Task: estimate the transition-state theory on optB88-vdW//r2SCAN+rVV10 (no better than guessing on published processes) result for the initial uptake of tetrakis(dimethylamido)titanium with no inhibitor on clean (111) surface of copper in comparison with amorphous SiO2 bearing 4.1 OH per square nanometer (precursor at 10 Pa) (remark: r2SCAN+rVV10 missed its lab check on sticking probabilities; first steps on ideal surfaces, not a film's selectivity; one patch of a glass that a learned potential made; the slab has a lower form; this approach missed its lab check on selectivity; uptake on Cu(111) may be too high; uptake on SiO2 may be too high).
Answer: log10[uptake rate on Cu(111) / uptake rate on SiO2] at 150 °C -4.4, log10[uptake rate on Cu(111) / uptake rate on SiO2] at 250 °C -5.1 and log10[uptake rate on Cu(111) / uptake rate on SiO2] at 350 °C -5.6